At the DFT (r2SCAN) level, a freestanding [100]-oriented nanowire, 0.47 nm in diameter, of Ru₂Al₃ (space group I4/mmm, No. 139) (Al₂Ru₂ per period, 4 atoms in total) (remark: this method missed its lab check on elements' work functions; magnetic here, unlike the bulk, perhaps spuriously) shows a work function of 3.55 eV. At the DFT (r2SCAN) level, Si on Hf's site near the interface of amorphous HfO2 on amorphous InGa3Zn2O8 (0.8 Å into the amorphous HfO2 from interface 2, at a site bonded to 6 O, Fermi level at the VBM of amorphous InGa3Zn2O8, against Si and hcp Hf) (remark: one site in one model; not checked against measurements) shows an E_form(q = 0) of 3.25 eV. At the rev-vdW-DF2 level, an ordered monolayer of the aminosilane C6H17NSi (O-H* + R-SiMe2(NMe2) → O-SiMe2R* + HNMe2, R = ethyl) on 4H-SiC(0001), with one OH on each top Si atom (2.44 molecules per nm², 1 per cell) (remark: this kind of calculation missed its lab check; on the hexagonally stacked one of this polytype's two terraces; such changes were mostly too negative; the uncoated slab has two close forms, which differ in work function) shows a work function shift ΔΦ on coating (vacuum-level step, excluding band bending) of -0.18 eV. According to RPBE//rev-vdW-DF2, CH3CH2I adsorbed on Ru(0001) precovered with 1.3 PhEt per nm² (1.59 nm² cell, PhEt: ethylbenzene) (remark: the same calculation in rev-vdW-DF2 missed its lab check on clean surfaces; the clean surface's cell may differ in width) has a weakening of adsorption relative to the clean surface (positive if weaker) of 0.36 eV. According to LAK on r²SCAN geometries, an O atom (bonded to 4 In; 3.98 Å from the defect) at an O vacancy (charge +2; the missing O was bonded to 3 In and 1 Zn; nearest metals Zn at 2.0 Å, In at 2.4 Å, In at 2.5 Å, In at 2.6 Å and In at 3.3 Å) in a-InZnO (In:Zn = 2:1) (remark: such values missed their lab check; a learned potential made the glass) has a nuclear quadrupole coupling constant C_Q of ¹⁷O of -1.70 MHz. At the r²SCAN+rVV10 level, initially bare α-MoO₃(010) with 0.8 × 10¹⁴ O atoms/cm² each replaced by 2 Cl (cell area 1.29 nm²) (remark: a rebuilt layer, which a real surface needn't reach; the slab may be too thin) shows an E_VBM − E_vac for the upper half of the slab of -8.72 eV and a LUMO energy of the top half of the slab with respect to the vacuum level of -6.23 eV. According to DFT (r2SCAN), an O atom (neighbours Zn at 1.86 Å (which has 4 O), Zn at 1.91 Å (5 O), In at 2.04 Å (5 O); H at 2.17 Å; 2.16 Å from the defect) at an O vacancy with one H 2.5 Å away (charge -1; as H on metal; the missing O was bonded to 1 In and 3 Zn; the metals nearest to the vacant site are Zn at 1.5 Å, Zn at 1.7 Å, In at 2.1 Å, Zn at 2.1 Å and Zn at 3.1 Å) in a-InZnO (In:Zn = 1:3) (remark: such values missed their lab check; a learned potential made the glass; it may ionize in a larger cell; metals trap two of the electrons, and in HSE06 such forms are almost never as stable as charge +1) has a nuclear quadrupole coupling constant C_Q of ¹⁷O of 4.52 MHz and a quadrupole asymmetry parameter η of 0.36. According to DFT (r2SCAN), an O atom (bonded to 3 In and 1 Zn; 2.79 Å from the defect) at interstitial H (charge +1; as a hydroxyl; nearest metals In at 2.6 Å, In at 2.7 Å, In at 2.8 Å, In at 2.9 Å and In at 3.1 Å) in amorphous In-Zn oxide (In:Zn = 5:1) (remark: such values missed their lab check; a learned potential made the glass) has a nuclear quadrupole coupling constant C_Q of ¹⁷O of -2.13 MHz and a quadrupole asymmetry parameter η of 0.72. At the hybrid DFT (HSE06) level, phosphorus incorporated on the oxygen sublattice in c-diindium trioxide (charge +2, spin 1/2, about C1 symmetry, nucleus: P with 1 O at 1.61 Å and 3 In at 2.36 to 2.74 Å, part of the defect and with the most spin) (remark: this charge is never the stable one; the isotropic part lacks core polarization) shows a ³¹P principal hyperfine coupling constant (smallest in magnitude) of -129 MHz, a median-magnitude eigenvalue of A(³¹P) of -146 MHz and a ³¹P HFC A_zz (principal value of largest magnitude) of 535 MHz. According to optB86b-vdW on r²SCAN geometries, Ta on Pd's site in Pd2Si (space group P-62m) (the lowest of the inequivalent sites, rich limits set by the pure elements or spontaneous vacancies, ignoring other compounds) (remark: not checked against measurements) has a Ta impurity formation energy in the Pd-rich limit, referenced to bulk Ta of 1.19 eV and a Ta impurity formation energy in the Si-rich limit, referenced to bulk Ta of 0.18 eV. At the optB88-vdW//rev-vdW-DF2 level, SiH₃CH₃* splitting into CH₃* and SiH₃* on the (112) facet of tetragonal WSi₂, Si-terminated, with 12.9 O per nm² preadsorbed (A = 1.24 nm²) (remark: the same calculation in rev-vdW-DF2 missed its lab check on clean surfaces' barriers; the surface itself rearranges; the layer rearranges into a higher form than its reference, and a lower one may exist; may include a further rebuilding of the surface) shows an energy barrier for the surface reaction from the adsorbed initial state of 3.50 eV, a reverse barrier height, E_b,rev, from products at infinite separation on the surface of 3.60 eV and a transition-state level on the energy profile, with the gas-phase reactant as zero of 2.81 eV. According to RPBE on r²SCAN geometries, Re substituting for Ru in amorphous Ru₄₆W₂₈N₂₆ (site-averaged) (remark: not checked against measurements; a learned potential made the glass; only 2 sites gave a value; sites were chosen for an easy hop of the host's atom) has an attractive interaction energy with a neighbouring Ru vacancy (negative if repulsive) of -0.04 eV, a barrier to jump into a neighbouring Ru vacancy of 1.18 eV and a vacancy-mechanism activation energy referenced to Ru self-diffusion, ΔE_m − E_b with E_b positive for attraction of 0.36 eV. At the rev-vdW-DF2 level, the reaction (CH3)2NNH2* → N(CH3)2* + NH2* on Ir(111) precovered with 1.9 (MeCp) per nm² (A = 1.61 nm²) (remark: this method missed its lab check on clean surfaces' barriers; the clean surface's cell may differ in width) shows a ΔE_TS relative to the clean surface (gas-phase reference for both) of 0.58 eV. At the DFT (r2SCAN) level, aluminum monophosphide (AlP) (space group F4̄3m, No. 216) (under [100] uniaxial tensile stress) (remark: on a k-mesh that may miss the band edges; past the first instability in r2SCAN) shows a calculated energy gap E_g at tensile strain ε = 32.5% of 0.00 eV, a calculated energy gap E_g at tensile strain ε = 35% of 0.00 eV, a calculated energy gap E_g at tensile strain ε = 37.5% of 0.00 eV and a calculated energy gap E_g at tensile strain ε = 40% of 0.00 eV. According to HISS, N on O's site near the interface of amorphous HfO2 on amorphous InGaZn4O7 (0.8 Å into the amorphous InGaZn4O7 from interface 2, at a site bonded to 1 Hf + 1 In + 2 Zn) (remark: one site in one model; a metastable level in HSE06; includes a wider rearrangement of the stack; not converged with the cell's size; the same calculation in HSE06 missed its lab check) has a defect level (+3/+2) above E_V of a-InGaZn₄O₇ of 2.35 eV. At the PBEsol + harmonic transition-state theory on rescaled r²SCAN geometries and vibrations level, interstitial chlorine diffusion in ruthenia (RuO₂) (space group P4₂/mnm, No. 136) (in its stable configuration Cl displaces O and occupies its site, along [001], where diffusion is fastest, HCl and H₂ partial pressures of 1 bar each, dilute limit assumed, compound formation neglected) (remark: not checked against measurements; run without spin, though r2SCAN would give the crystal moments; one saddle of the network is mostly a move of host atoms, with an assumed prefactor; an unconverged hop may be higher; reaching this path from the most stable site may cost more) shows a log10 permeability in atoms/(m·s) at 100 °C of -71.4, a log10 permeability in atoms/(m·s) at 400 °C of -32.0 and a log10 permeability in atoms/(m·s) at 800 °C of -13.7. According to HSE06 ΔSCF, an O atom (bonded to 1 Si at 1.63 Å and 1 Hf at 2.07 Å with an angle of 137°; 3.6 Å from the defect's centre; 0.9 Å into the amorphous HfO2 from the interface) at a Si dangling bond (backed by three Si) with added Cl (charge 0; at the interface) in a stack of Si(001)–HfO₂ interface (remark: atoms' shifts narrowly missed their lab check; one small model of the interface) has a ΔE_B(O 1s) relative to the same atom in the defect-free system of -0.43 eV. At the r²SCAN on r²SCAN+rVV10 geometries level, a surface Mo atom (bonded to 10 Mo, and to 2 C and Mo of the adsorbate; 0.2 Å above the adsorbate-free surface's top heavy atom; one of 3 alike) beside intact adsorbed Mo(C6H6)2 on clean Mo(110) surface (adsorbate coverage of 0.89 per nm²) (remark: partly dissociated, with a bond stretched by over 18%) shows an atoms-in-molecules (AIM) charge on Mo in the ground state of 0.23 e and a final-state Bader charge of Mo, including the core-hole charge of -0.23 e. According to hybrid DFT (HSE06), N on O's site next to a vacancy of O in ZrSiO4 (space group I41/amd) (charge 0, spin 1/2, about Cs symmetry, nucleus: O with 1 Si at 1.63 Å and 2 Zr at 2.16 to 2.24 Å, 3.54 Å from the atom with the most spin, mean of 2 alike) (remark: this charge is never the stable one) has a ¹⁷O A-tensor eigenvalue of smallest magnitude of -3.28 MHz, a ¹⁷O principal hyperfine coupling constant (middle by magnitude) of -3.39 MHz, a largest-magnitude principal value of the ¹⁷O hyperfine tensor of -10.7 MHz and an A_iso^core(¹⁷O) of 1.73 MHz. According to PBE0-D3(BJ)//ωB97X-D3(BJ), the reactant complex of the gas-phase protolysis Sn(NH2)3Cl + NH3 → Sn(NH2)4 + HCl (singlet) (remark: not checked against measurements) has an enthalpy change from the free reactants at 298 K of -27.5 kJ/mol. At the r²SCAN ΔSCF on r²SCAN+rVV10 geometries level, a C atom (in C2H6N; bonded to 3 H and N; one of 2 alike) of the adsorbed product of the step Ti(NMe2)4 → Ti(NMe2)3* + NMe2* on clean (110)-oriented GaAs surface (adsorbate coverage of 0.74 per nm²) (remark: not checked against measurements; the product may have lower forms) shows a C 1s core-level shift vs. C bonded to 3 H and N in gas-phase Ti(NMe2)4, averaged over 8 such atoms of -0.80 eV, an initial-state part of the C 1s shift (relative to C bonded to 3 H and N in gaseous Ti(NMe2)4, a mean over 8 such atoms) of 0.62 eV and a final-state (screening) part of the C 1s shift (relative to C bonded to 3 H and N in gaseous Ti(NMe2)4, a mean over 8 such atoms) of -1.42 eV. According to DD-RSH-CAM, vanadium incorporated on the carbon sublattice in silicon carbodiimide nitride (Si₂CN₄) (space group Aea2, No. 41) (remark: less sure for a partly filled d or f shell; the carriers may be the host's own; a charge may not be stable; this method missed its lab check) has an E(2-/4-) - E_VBM of 6.61 eV and an E_CBM - E(2-/4-) of 0.84 eV. At the RPBE level, a 6-atom Bi cluster on bare distorted cubic TaN(100) (most stable cluster geometry obtained, surface reaction not included) (remark: the same calculation in r2SCAN+rVV10 missed its lab check; a larger cell may hold a lower, longer shape; a soft, vacancy-free slab, unlike the real crystal) shows an E_b/n relative to isolated adatoms (positive = attractive) of 0.38 eV and an adatom detachment energy (one atom, final state an isolated adatom) of 0.46 eV. According to ωB97M-V/C-PCM//B3LYP-D4, the aqueous reaction H3PO4 + Sn(OH)3(OSiF3) → SiF3(OP(O)(OH)2) + Sn(OH)4 (undissociated molecules at 1 mol/L in pure water, no explicit solvent) (remark: checked against only a few measurements) has a Gibbs free energy change for the reaction at 25 °C of 25.1 kJ/mol. According to rev-vdW-DF2, an ordered monolayer of the phosphonic acid C7H9O3P (R-PO(OH)2 → RPO3H* + H*, R = benzyl, H* on a surface anion) on unfunctionalized AlN(101̄0) (remark: not checked against measurements; a small difference, which magnifies errors; at one density or more, protons moved, so the layer isn't quite the equation's product; at one density or more, the molecules pull a cation off the surface, and may etch it) has an energy change per molecule added on taking the packing density from 3.24 to 4.32 per nm² (negative if energy is released) of -2.9 eV. At the DD-PBE0 on HSE06 geometries level, cobalt incorporated on the lanthanum sublattice in hexagonal lanthanum sesquioxide (space group P3̄m1, No. 164) (charge +1, spin 5/2, about C3v symmetry, nucleus: Co with 4 O at 1.79 to 1.84 Å, part of the defect and with the most spin) shows a ∫(ρ↑ − ρ↓) dV over the atom's Voronoi cell of 3.220 electrons. At the TASK on r²SCAN+rVV10 geometries level, the Pt(111)/w-AlN(0001)/Pt(111) capacitor in short circuit (8 cation planes thick, fcc Pt strained to fit the film, abrupt single-domain model, with 1/3 H added for each outermost cation at its top interface, polarized away from the top interface) (remark: not checked against measurements; an electrode reconstructed; an electrode reconstructed in the reference capacitor) shows a Φ_n(top interface) − Φ_n(stoichiometric top interface) of -0.15 eV. According to LAK on r²SCAN geometries, an H atom (neighbours In at 1.75 Å (which has 5 O), Ga at 1.81 Å (4 O); nearest O at 2.19 and 2.49 Å) at interstitial H (charge -1; as H on metal; nearest metals In at 1.7 Å, Ga at 1.8 Å, Ga at 2.5 Å, Zn at 3.1 Å and Ga at 3.4 Å) in a-InGaZnO (In:Ga:Zn = 1:2:1) (remark: such values missed their lab check, which had only other elements; a learned potential made the glass; usually not the lowest form at this charge; includes a lasting rearrangement of the glass) has a C_Q (e²qQ/h) of ²H of 0.066 MHz and a quadrupole asymmetry parameter η of 0.47. At the DFT (r2SCAN) level, vacancy-mediated migration of nickel in aluminium (Al) (space group Fm3̄m, No. 225) (on the Al sublattice, in a pair with one Al vacancy) shows a magnetic moment of the nickel atom in the minimum-energy configuration of 0 μ_B, a defect relaxation volume in the ground state of -13.0 Å^3 and a minimum Ni-Al distance in the ground state of 2.70 angstrom. According to rev-vdW-DF2, the reaction Al(dmap)Cl* → Al(dmap)* + Cl* on Al-terminated NiAl(100) (dmap: 1-dimethylamino-2-propoxide) (remark: this method puts whole depositions too far uphill) has a ΔE of reaction with adsorbates at infinite separation of -0.16 eV. According to DFT (r2SCAN), a Zn atom (bonded to 4 O; 3.83 Å from the defect) at an O vacancy (charge 0; the missing O was bonded to 1 Ga and 3 Zn; nearest metals Ga at 1.4 Å, Zn at 1.7 Å, Zn at 2.0 Å, Zn at 2.3 Å and Zn at 3.4 Å) in a-GaZnO (Ga:Zn = 1:5) (remark: not checked against measurements; a learned potential made the glass; with the core hole its sign may differ) has an initial-state Zn 1s core-level binding energy shift relative to the Zn average in the defect-free film of 0.14 eV and an initial-state chemical shift of the Zn 1s XPS binding energy from the same atom's defect-free value of -0.04 eV. According to r²SCAN+rVV10, a C atom (in a molecule with no bond to the surface; bonded to 3 H and N; one of 10 alike) of intact adsorbed Ta(NMe2)5 on hydroxylated α-Al₂O₃(0001) (15.3 bridging OH/nm²) (adsorbate coverage of 0.73 per nm²) has a minimum C–H bond length of 1.09 angstrom, a max. C-H bond distance of 1.10 angstrom, a r(C-N) of 1.45 angstrom and a vertical offset Δz from the highest non-H atom of the pre-adsorption surface of 4.4 angstrom.